rev-vdW-DF2 predicts that subsurface interstitial O under the Si-terminated Mo3Si(110) surface (the most weakly bound atom of an adsorbed layer of 10.3 O atoms/nm² (7 per cell), with the others left on the surface, most stable site up to 2.15 Å deep) (remark: metastable, as a structure with another adatom moved lies over 1 eV lower) has a lowest of the three vibrational frequencies of O (host atoms fixed) of 291 1/cm, an O vibrational frequency (second highest of three modes, frozen lattice) of 473 1/cm and an O vibrational frequency (highest of three modes, frozen lattice) of 693 1/cm. rev-vdW-DF2 gives O/Pt(111) (O adlayer at 14.8 at./nm² (7 at./cell), energetically preferred site of the most weakly held atom, rest of the layer still on the surface) (remark: metastable, as a structure with a displaced host atom lies over 1 eV lower) a lowest of the three vibrational frequencies of O (host atoms fixed) of 372 1/cm, an O vibrational frequency (second highest of three modes, frozen lattice) of 374 1/cm and an O vibrational frequency (highest of three modes, frozen lattice) of 437 1/cm. r²SCAN predicts that an added oxygen atom in amorphous Hf41Si11N48 (in one cell, at the highest saddle of the easiest endless path, with nearby atoms Si 1.69, Si 1.73, Hf 2.34 Å away) (remark: a learned potential made the glass; no mode is imaginary here, as the unstable one also moves the host) has a lowest of the three O vibrational frequencies with host atoms fixed of 93 1/cm, a second-highest of the three vibrational frequencies of O in the frozen host of 440 1/cm and an O vibrational frequency (frozen host, highest of three modes) of 704 1/cm.